Q: What does PBE0 give for Zn₄SbP₃I₄ (space group #8) (remark: doubtful: it includes the strain energy of another functional's geometry)?
A: The alloy formation enthalpy from the Cmcm parent compounds ZnSbI and ZnPI is -7.136 meV atom⁻¹.